At the one-shot HSE06 on r2SCAN+rVV10 orbitals and geometries level, a free-standing HfO2 slab (parent phase: monoclinic P21/c, orientation: (-111), cation layers: 6) (bare, doped with 1 Zr for Hf per 44 Å² cell, dopants in the second cation layer) (remark: not checked against measurements; the k-mesh can miss a band edge) shows a depth of the valence band maximum below the vacuum level of the face near the dopants of 7.58 eV, an IE (face away from the dopants) of 7.60 eV, a depth of the conduction band minimum below the vacuum level of the face near the dopants of 2.22 eV, a depth of the conduction band minimum below the vacuum level of the far face of 2.25 eV and a theoretical E_g (counting any surface states) of 5.35 eV.
According to one-shot HSE06 on r2SCAN+rVV10 orbitals and geometries, a free-standing (100) film of 6 cation layers cut from rutile (P42/mnm) SnO2 (2×1 cell, with 2 NH3 taken up on each face per 30 Å² cell) (remark: this method missed its lab check; sensitive to the arrangement of H; the k-mesh can miss a band edge) has an E_vac − E_VBM(bulk) averaged over both surfaces of 5.72 eV.